ScGaAl (Pnma, no. 62)
functional: HSE06
computed energy band gap: 0.00 eV

ZrTeS4, neutral Zr_Te center in a sheet, calculated in a cell of 36 atoms
functional: HISS
computed largest gap near EF: 2.232 eV
computed HOMO-LUMO energy gap ΔEHL: 2.232 eV

WRu3 (I4/mmm, no. 139), (100) slab, d_slab = 9.5 Å
functional: GGA-PBEsol
density of states within about 0.2 eV of the Fermi energy: 0.990 states/eV per atom

VSe2H (R3m, no. 160)
functional: r²SCAN+D3(BJ)
lattice parameter a: 3.238 angstrom
length of lattice vector c: 19.70 angstrom
ρ_calc: 5.847 g/cm3
⟨dNN⟩: 2.189 angstrom
average interlayer spacing: 6.565 angstrom